Calculated properties

[TPSS] C3Sc4 [I-43d, #220], Te_Sc center, 1 in every 16 substituted (remark: doubtful: it includes the strain energy of another functional's geometry): substitution energy = 4.33 eV
[sX-LDA] Li4UO5 [I4/m], (110) surface, 14.2 Å film: conduction band minimum below the vacuum level = 3.08 eV
[PBEsol+DMFT] La2NiO6Pt [C2/m, #12] (remark: not the ground state): largest paramagnetic-state d-shell local moment at long times = 1.807 μ_B, maximum instantaneous local moment of a d shell = 1.867 μ_B
[PET-MAD-S 1.6 (machine-learned potential)] BaCa4Sn4Sr3 [Pm, #6]: transverse acoustic velocity v_T in polycrystalline form = 2.144 km/s, elastic Debye temperature θ_D = 214.9 K
[HSE06] P4PdSr3(010) surface [Immm, #71], slab thickness = 13.6 Å (remark: doubtful: it includes the strain energy of another functional's geometry): surface formation energy = 0.93 J/m²
[HSE06] C4Hf2SiZr [P3m1, #156]: average volume per atom = 14.6 A^3/atom
[PET-OMat-S (machine-learned potential)] BaSr3Pd [Pm-3m]: formation energy per atom = -0.28 eV atom⁻¹
[vdW-DF2] TaNi7As2 [I4/mmm], neutral Ta vacancy, 50-atom cell: density of electronic states g(E) within roughly 0.4 eV on either side of the Fermi level = 0.505 states/eV per atom
[SOGGA11] NbSnTi2 [P42/mmc, #131]: density of electronic states g(E) within roughly 0.4 eV on either side of the Fermi level = 1.404 states/eV per atom
[HSE06] IrNi3Si4 [R3, #146], Co_Ni center, 1 in every 12 substituted (remark: doubtful: it includes the strain energy of another functional's geometry): substitution energy = 0.08 eV
[HISS] Ga2MoNb2(101) surface [P4/mbm, #127], slab thickness = 10.9 Å (remark: doubtful: it includes the strain energy of another functional's geometry): surface formation energy = 2.71 J/m²
[r²SCAN+SOC] Al7Ba2Mg [P-4m2, #115], Ag_Mg center, 1 in every 4 substituted: density of electronic states g(E) within roughly 0.4 eV on either side of the Fermi level = 0.291 states/eV per atom